Relaxed structures from a DFT study of Al on B's site next to a vacancy of N in BN (P63/mmc); at the measured lattice

They can include metastable forms, forms that only their symmetry keeps from distorting, and reference structures, such as a clean host or a free molecule. Many lattices were held, and may come from another functional. Learned potentials proposed many of the starting structures, and made any amorphous part.

A supercell with the defect (1 Al, 83 B and 83 N atoms, charge +1), relaxed in r2SCAN:
167
Lattice="-8.764 6.5056 -6.661 -8.764 6.5056 6.661 8.764 6.5056 -6.661" pbc="T T T"
N -1.357 13.671 -11.871
N 0.005 11.544 -11.734
B -1.271 12.252 -11.74
B -0.002 11.558 -8.354
N -1.254 12.282 -8.355
B -1.254 13.726 -8.364
N -2.506 14.451 -8.358
B -6.254 9.396 -8.283
B -3.754 9.391 -8.326
B -1.253 9.39 -8.339
B 1.249 9.39 -8.338
B 3.751 9.391 -8.326
N -5.011 10.115 -8.316
N -2.506 10.113 -8.335
N -0.002 10.113 -8.344
N 2.503 10.113 -8.335
B -5.008 11.564 -8.332
B -2.504 11.559 -8.344
N -6.262 12.287 -8.331
N -3.759 12.283 -8.338
B -6.261 13.735 -8.335
B -3.758 13.729 -8.345
N -5.01 14.454 -8.338
B -5.009 15.899 -8.335
N -6.262 16.625 -8.325
Al -8.76 8.16 -5.766
N -7.398 7.165 -5.216
B -7.483 5.746 -5.081
B -6.204 7.881 -5.067
B 6.213 7.881 -5.065
N -6.284 9.358 -5.072
B -10.035 10.128 -5.119
B -7.484 10.128 -5.119
N -9.999 11.532 -5.062
N -7.519 11.532 -5.063
N -6.237 5.014 -4.98
N -3.738 5.02 -4.964
N -1.243 5.024 -4.973
N 1.252 5.024 -4.974
N 3.747 5.02 -4.966
N 6.247 5.014 -4.98
B -4.986 5.74 -4.966
B -2.491 5.748 -4.969
B 2.5 5.748 -4.971
B 4.996 5.74 -4.968
B 0.005 5.75 -4.978
N -4.96 7.19 -4.959
N -2.484 7.196 -4.97
N 0.005 7.196 -4.983
N 2.494 7.196 -4.972
N 4.969 7.19 -4.96
B -3.726 7.918 -4.967
B -1.241 7.921 -4.981
B 1.25 7.921 -4.982
B 3.736 7.918 -4.969
N -3.757 9.368 -4.991
N -1.248 9.367 -4.983
N 1.257 9.367 -4.984
N 3.766 9.368 -4.992
B -5.002 10.094 -5.02
B -2.499 10.091 -4.987
B 0.005 10.089 -4.985
B 2.508 10.09 -4.988
N -5.009 11.533 -5.011
N -2.5 11.534 -4.986
N 0.005 11.534 -4.98
B -8.759 12.281 -5.048
B -6.247 12.265 -5.02
B -3.747 12.258 -4.992
B -1.246 12.255 -4.981
N -8.759 13.707 -5.016
N -6.257 13.701 -4.999
N -3.75 13.698 -4.982
N -1.246 13.699 -4.972
B -10.014 14.435 -5.002
B -7.505 14.435 -5.002
B -4.998 14.423 -4.984
B -2.496 14.422 -4.977
N -10.013 15.873 -4.997
N -7.506 15.873 -4.997
N -4.996 15.863 -4.972
B -8.759 16.605 -5.016
B -6.246 16.587 -4.978
N -3.757 3.61 -1.655
B -6.263 5.054 -1.683
B -3.76 5.058 -1.67
B -1.256 5.069 -1.66
B 1.252 5.069 -1.661
N -7.514 5.776 -1.694
N -5.009 5.777 -1.677
N -2.506 5.781 -1.67
N -0.002 5.783 -1.662
B -7.514 7.22 -1.704
B -5.01 7.224 -1.684
B -2.507 7.23 -1.674
B -0.002 7.233 -1.67
N -8.766 7.944 -1.709
N -6.262 7.945 -1.696
N -3.757 7.949 -1.676
N -1.254 7.952 -1.668
N 1.25 7.952 -1.669
B -11.269 9.389 -1.69
B -8.766 9.388 -1.699
B -6.262 9.389 -1.69
B -3.759 9.394 -1.673
B -1.254 9.397 -1.66
B 1.251 9.397 -1.661
N -12.521 10.115 -1.68
N -10.017 10.113 -1.7
N -7.514 10.113 -1.7
N -5.011 10.115 -1.68
N -2.506 10.12 -1.663
B -12.519 11.559 -1.669
B -10.017 11.558 -1.685
B -7.514 11.558 -1.685
B -5.013 11.559 -1.668
N -13.773 12.285 -1.652
N -11.269 12.282 -1.679
N -8.766 12.281 -1.689
N -6.262 12.282 -1.678
N -3.758 12.285 -1.65
B -11.268 13.727 -1.673
B -8.766 13.728 -1.678
B -6.264 13.727 -1.672
N -12.522 14.451 -1.665
N -10.018 14.45 -1.677
N -7.514 14.45 -1.676
N -5.01 14.451 -1.664
B -2.514 2.89 -1.621
N -1.253 3.615 -1.611
N 1.25 3.615 -1.611
N -0.002 10.123 -1.648
B -15.022 11.561 -1.641
B -2.51 11.561 -1.64
B -0.002 11.562 -1.601
N -1.253 12.292 -1.587
B -13.766 13.726 -1.644
B -3.765 13.726 -1.643
N -15.027 14.455 -1.596
N -2.505 14.455 -1.594
B -0.002 2.924 -1.539
B -1.28 13.72 -1.485
N -0.002 1.462 -1.235
N -2.471 2.853 1.589
B -3.752 3.589 1.639
N -3.746 5.027 1.649
B -2.508 5.76 1.64
N -6.254 5.028 1.674
B -7.509 5.75 1.679
B -5.008 5.752 1.667
N -7.509 7.194 1.688
N -5.005 7.193 1.678
N -2.498 7.195 1.662
B -8.759 7.917 1.684
B -6.259 7.916 1.683
B -3.757 7.918 1.676
N -11.258 9.359 1.691
N -8.759 9.361 1.696
N -6.26 9.359 1.69
N -3.758 9.357 1.688
B -12.508 10.082 1.691
B -10.009 10.085 1.689
B -7.509 10.085 1.688
B -5.01 10.082 1.69
B -2.509 10.082 1.682
N -7.515 5.787 5.072
B -7.487 7.214 5.175
